r²SCAN predicts that the neutral yttrium vacancy in Y$_{4}$Pt$_{3}$Si (P2$_{1}$/m, no. 11) has a change of the net moment by a vacancy of 0.00 μB.
r2SCAN+rVV10, against HSE06's band edges predicts that phosphorus substituting for selenium in SiSeS (P2$_{1}$/c, no. 14) has a defect's donor level, below the conduction-band bottom of 2.80 eV, a defect's acceptor level, above the valence-band top of 1.80 eV and a defect's deepest level, from the nearer band edge of 1.80 eV.